{"compound": "NaSrSc2Zn6", "space_group": "R3m", "method": "r2SCAN+rVV10", "volume [Å³/atom]": 22.1}
{"compound": "SnTaWO₇", "space_group": "P2₁/m, No. 11", "method": "DFT (r2SCAN)", "volume [Å³/atom]": 13.1}
{"compound": "SrPbS₄", "space_group": "P4/nbm, No. 125", "method": "rev-vdW-DF2", "volume [Å³/atom]": 23.7}
{"compound": "CaHg2Cl6", "space_group": "P42/mnm", "method": "r2SCAN+rVV10", "volume [Å³/atom]": 26.8}
{"compound": "Pb₂Y₇Bi₆CdTe₂₄", "space_group": "R3m, No. 160", "method": "r2SCAN+rVV10", "volume [Å³/atom]": 34.6}
{"compound": "Ti3O4", "space_group": "Pm-3m", "method": "r2SCAN+rVV10", "volume [Å³/atom]": 9.9}
{"compound": "Hf₃TiGe₇TcF₃₂", "space_group": "Cm, No. 8", "method": "r2SCAN+rVV10", "volume [Å³/atom]": 14.9}
{"compound": "Cs₂NiC₂", "space_group": "P3̄m1, No. 164", "method": "r2SCAN+rVV10", "volume [Å³/atom]": 26.7}